DFT results

Compound; Symmetry; Functional; Result
La5S8; I-4; r2SCAN+rVV10; "lanthanum 5d occupation number per atom 1.8; lanthanum 4f occupation number per atom 0.2; band center ε_4f − EF of occupied La states -1.49 eV; sulfur 3p occupation number per atom 4.7; band center ε_3p − EF of occupied S states -1.95 eV"
Y3Cu4Si4; Immm; DFT-r2SCAN; density of states at the Fermi level 0.42 per eV per atom
palladium; I4/mmm; DFT-r2SCAN; "optical reflectivity R at 450 nm 65 %; optical reflectivity R at 550 nm 71 %; optical reflectivity R at 633 nm 76 %; optical reflectivity R at 650 nm 77 %"
PdPtCuGa; F-43m; DFT-r2SCAN; "ε′(633 nm) -6.7; Im(ε) at 633 nm 13"